DFT results

With DFT (PBEsol), we obtain for intermetallic Hf2AgIn [P4/mmm, No. 123] a bulk resistivity at room temperature of 24 uOhm cm. Calculations on intermetallic TiAg2 [P4/nmm, No. 129] with OFR2 (remark: doubtful) yield a N(E) within ~0.2 eV of E_F of 0.472 states/eV per atom. Calculations on Ti2RuSi2 [Immm] (-0.8% biaxial strain in the (001) plane) with HSE06 hybrid DFT yield a lowest zone-centre optic mode frequency (negative when imaginary) of 150.2 cm⁻¹. With DFT-LDA, we obtain for the tantalum niobium carbide Ta5NbC3 [P3m1, No. 156] a calculated band gap of 0.0 eV. Calculations on the lanthanum gallium selenide LaGaSe2 [Pmn2_1, No. 31] with r2SCAN meta-GGA yield an effective mass of electrons of 0.62 m_0. Calculations on intermetallic Mo2PtNi [Pmmm, No. 47] with r2SCAN meta-GGA yield an E_form of -0.1 eV/atom. With N12, we obtain for Cd4ZnSe5 [I-4m2] an E_form of -0.5 eV/atom. With DFT (PBEsol), we obtain for B2 TiRu [Pm-3m, No. 221] (-3% [111] uniaxial strain) a N(E) within ~0.2 eV of E_F of 0.253 states/eV per atom, an average v_F of 7.388 10⁵ m/s, an energy difference ΔE with respect to the unstrained lattice of 10.36 meV/atom and an axial stress under uniaxial loading (tensile positive) of -8.064 GPa. With DFT-LDA, we obtain for intermetallic EuNi3 [R-3m, No. 166] a net magnetization of 1.6 μ_B/atom. Calculations on GaAlNP [P3m1, No. 156] (-0.75% [11-20] uniaxial strain) with DFT (PBEsol) yield a calculated band gap of 0.0 eV. With rMS-RPBEl, we obtain for Rb3YI6 [R-3] an E_form of -1.6 eV/atom. Calculations on intermetallic TiHfNiAu [P4mm, No. 99] with SevenNet-l3i5 (machine-learned potential) yield a Voigt–Reuss–Hill shear modulus of 40.24 GPa, a modulus of elasticity (Hill average) of 109.9 GPa, a stiffness matrix element C11 of 183.9 GPa, a stiffness matrix element C12 of 128.8 GPa, a stiffness matrix element C13 of 103.8 GPa and a stiffness matrix element C33 of 184.8 GPa. With r²SCAN+SOC, we obtain for the titanium vanadium ruthenium carbide TiVRuC [P-3m1, No. 164] a mean atomic volume of 12 A^3/atom. Calculations on the rubidium gold silver selenide Rb2AuAgSe2 [C2/m, No. 12] with DFT (PBEsol) yield a bulk modulus of 15 GPa. With HSE06 hybrid DFT, we obtain for BaSrBeAs2 [Cmc21] a calculated E_g^dir of 0.914 eV. Calculations on KRbCa2AsSb [P4mm, No. 99] with DFT-LDA (remark: doubtful) yield a m_h* (harmonic average over directions) of 1.251 m_0.